We ran DFT (r2SCAN) on Ba2Mg6ZnGa [No. 166] and found that its real part of the dielectric function at 633 nm is -11 and its optical dielectric constant (imaginary part, 633 nm) is 24.
We ran r2SCAN+U on Sr3CoMn2O9 [C2/m] and found that its imaginary dielectric function ε2 (interband only) at 0.5 eV is 7.0, its imaginary dielectric function ε2 (interband only) at 0.75 eV is 1.4, its imaginary dielectric function ε2 (interband only) at 1 eV is 0.60, its imaginary dielectric function ε2 (interband only) at 1.25 eV is 0.67, its imaginary dielectric function ε2 (interband only) at 1.5 eV is 1.2 and its imaginary dielectric function ε2 (interband only) at 2 eV is 8.4.
When C10H12N2 [No. 14] is calculated with r2SCAN+rVV10, the effective electron mass at 5° to the [10−1] direction is 1.0 m₀, the electron eff. mass (27° off the (100) normal) is 2.2 m₀ and the electron effective mass me* along the b direction is 2.4 m₀.
When ScHfW4 [No. 216] is calculated with DFT (r2SCAN), the Fermi-level density of states is 0.62 per eV per atom.